DFT results

With phonons at Γ and the response to a field (r2SCAN+rVV10), we obtain for Au2S (gold sulfide) [Pbcm] (temperature: 300, carriers: holes, doping: 19) a static relative permittivity supplied to AMSET of 8.0 and an effective energy of the polar optical phonons of 14 meV. With phonons at Γ and the response to a field (r2SCAN), we obtain for Cs2Ni3S4 (cesium nickel sulfide) [Fmmm] (temperature: 600, bands: hse06, carriers: electrons, doping: 21) a static relative permittivity supplied to AMSET of 8.5 and an effective energy of the polar optical phonons of 11 meV. Calculations on 3R-ZrCl2 (temperature: 600, carriers: holes, doping: 20) with phonons at Γ and the response to a field (r2SCAN+rVV10) yield a static relative permittivity supplied to AMSET of 9.2 and an effective energy of the polar optical phonons of 39 meV. Calculations on TlErTe2 [R-3m] (temperature: 600, carriers: holes, doping: 19) with phonons at Γ and the response to a field (PBEsol) yield a static relative permittivity supplied to AMSET of 22.6 and an effective energy of the polar optical phonons of 15 meV. Calculations on Li2MgH4 (lithium magnesium hydride) [Fd-3m] (temperature: 600, bands: hse06, carriers: holes, doping: 21) with phonons at Γ and the response to a field (r2SCAN) yield a static relative permittivity supplied to AMSET of 10.4 and an effective energy of the polar optical phonons of 124 meV. With phonons at Γ and the response to a field (r2SCAN+D4), we obtain for PtI2 [C2/m] (temperature: 300, carriers: electrons, doping: 19) a static relative permittivity supplied to AMSET of 6.6 and an effective energy of the polar optical phonons of 15 meV. With phonons at Γ and the response to a field (r2SCAN), we obtain for Al4O2(BO4)(BO3) [Cmc2_1] (temperature: 300, bands: hse06, carriers: holes, doping: 19) a static relative permittivity supplied to AMSET of 6.6 and an effective energy of the polar optical phonons of 86 meV. With phonons at Γ and the response to a field (r2SCAN+rVV10), we obtain for Sr2CdN2 [I4/mmm] (temperature: 300, bands: hse06, carriers: holes, doping: 19) a static relative permittivity supplied to AMSET of 15.6 and an effective energy of the polar optical phonons of 43 meV. Calculations on pyrite FeS2 [Pa-3] (temperature: 300, carriers: holes, doping: 19) with phonons at Γ and the response to a field (r2SCAN+rVV10) yield a static relative permittivity supplied to AMSET of 18.6 and an effective energy of the polar optical phonons of 54 meV. Calculations on RbSmSe2 (rubidium samarium selenide) [R-3m] with phonons at Γ and the response to a field (PBEsol) yield a static relative permittivity supplied to AMSET of 13.6 and an effective energy of the polar optical phonons of 22 meV. Calculations on Zn3Al2Te6 (zinc aluminum telluride) [R3] with phonons at Γ and the response to a field (r2SCAN+rVV10) yield a static relative permittivity supplied to AMSET of 9.9 and an effective energy of the polar optical phonons of 25 meV. With phonons at Γ and the response to a field (r2SCAN), we obtain for YHTe [P-6m2] (temperature: 300, bands: hse06, carriers: electrons, doping: 19) a static relative permittivity supplied to AMSET of 15.6 and an effective energy of the polar optical phonons of 40 meV. With phonons at Γ and the response to a field (r2SCAN+rVV10), we obtain for MgAl2Se4 (magnesium aluminum selenide) [R-3m] a static relative permittivity supplied to AMSET of 8.2 and an effective energy of the polar optical phonons of 39 meV. With phonons at Γ and the response to a field (r2SCAN+rVV10), we obtain for BaAgTeBr [P4/nmm] (temperature: 300, bands: hse06, carriers: electrons, doping: 19) a static relative permittivity supplied to AMSET of 14.1 and an effective energy of the polar optical phonons of 17 meV. With phonons at Γ and the response to a field (r2SCAN+rVV10), we obtain for MoSeS [P-3m1] (temperature: 300, bands: hse06, carriers: holes, doping: 19) a static relative permittivity supplied to AMSET of 12.6 and an effective energy of the polar optical phonons of 36 meV. Calculations on ordered GeTe0.5Se0.5 [P6_3mc] (temperature: 600, bands: hse06, carriers: holes, doping: 19) with phonons at Γ and the response to a field (r2SCAN+rVV10) yield a static relative permittivity supplied to AMSET of 27.1 and an effective energy of the polar optical phonons of 23 meV. With phonons at Γ and the response to a field (r2SCAN), we obtain for K2PbO2 (potassium lead oxide) [P-1] a static relative permittivity supplied to AMSET of 7.6 and an effective energy of the polar optical phonons of 33 meV. With phonons at Γ and the response to a field (r2SCAN), we obtain for LaCuOS [P4/nmm] (temperature: 300, bands: hse06, carriers: holes, doping: 19) a static relative permittivity supplied to AMSET of 20.8 and an effective energy of the polar optical phonons of 39 meV. With phonons at Γ and the response to a field (r2SCAN), we obtain for YHPo [P-6m2] (temperature: 300, bands: hse06, carriers: holes, doping: 19) a static relative permittivity supplied to AMSET of 17.6 and an effective energy of the polar optical phonons of 39 meV. Calculations on LaGaH6 (lanthanum gallium hydride) [R-3] (temperature: 300, bands: hse06, carriers: holes, doping: 19) with phonons at Γ and the response to a field (r2SCAN) yield a static relative permittivity supplied to AMSET of 21.5 and an effective energy of the polar optical phonons of 84 meV. Calculations on PbSn11N16 (lead tin nitride) [P-4m2] (temperature: 300, bands: hse06, carriers: electrons, doping: 19) with phonons at Γ and the response to a field (r2SCAN) yield a static relative permittivity supplied to AMSET of 16.5 and an effective energy of the polar optical phonons of 73 meV. Calculations on mullite-type Bi2Al4O9 (temperature: 300, bands: hse06, carriers: holes, doping: 19) with phonons at Γ and the response to a field (r2SCAN) yield a static relative permittivity supplied to AMSET of 12.8 and an effective energy of the polar optical phonons of 55 meV. Calculations on InGa2AsTe3 [Cm] (temperature: 300, bands: hse06, carriers: holes, doping: 19) with phonons at Γ and the response to a field (r2SCAN+rVV10) yield a static relative permittivity supplied to AMSET of 13.6 and an effective energy of the polar optical phonons of 21 meV. With phonons at Γ and the response to a field (r2SCAN+rVV10), we obtain for Ca2PoI2 [R-3m] (temperature: 300, bands: hse06, carriers: holes, doping: 19) a static relative permittivity supplied to AMSET of 7.3 and an effective energy of the polar optical phonons of 26 meV.